DFT results

Ru substituting for Cu at the Σ5 (310)[001] symmetric tilt grain boundary in θ-CuAl2, GB solute coverage = 1.1 atoms nm⁻²; r2SCAN (remark: may include another fault beside the boundary; the solute's site lies off the boundary plane); d_min(Ru-Al) 2.39 angstrom; d_min(Ru-Cu) 2.44 angstrom; Bader charge on the ruthenium solute -4.24 e; extra boundary-normal displacement of the grains compared with the clean boundary (positive = expansion) 0.02 angstrom
Ru replacing Sc at the Σ = 11 (113)[1-10] symmetrical tilt grain boundary in Cu3Au-type Al3Sc, GB solute coverage = 1.81 atoms nm⁻²; r2SCAN; d_min(Ru-Al) 2.51 angstrom; d_min(Ru-Sc) 2.95 angstrom; Bader charge on the ruthenium solute -2.99 e; extra boundary-normal displacement of the grains compared with the clean boundary (positive = expansion) -0.17 angstrom